DFT results

compound	space group	case	theory	computed bandgap [eV]	measured
tin disulfide	-	ultrathin sheet	GGA-PBE	1.59	-
tetragonal BaTiO3	P4mm	-	TASK	2.61	band gap = 3.3 eV (perovskite, approximate)
BrPb2Sb	#156	+1.5% biaxial strain parallel to (0001)	PBE0@PBE	1.14	-
Ge2SbScSe5	#156	-	r2SCAN meta-GGA	0.69	-
CaAl2ZrO6	P4/mmm	-	HSE06@PBE	3.69	-
CoPtAl2 intermetallic	#156	-	GGA-PBE	0.00	-
tetragonal gamma-lithium aluminate	-	-1.6% biaxial strain parallel to (001)	r2SCAN meta-GGA	5.57	-
hafnium tin oxide (HfSn3O8)	#115	-	HSE06+D3(BJ)-ATM	2.55	-